PBEsol gives the point defect As_S (5-fold site) in Ba2O2S2Si [No. 11] (1 out of 8) a calculated widest gap in the density of states around EF of 2.027 eV and a calculated HOMO-LUMO gap of 0.234 eV.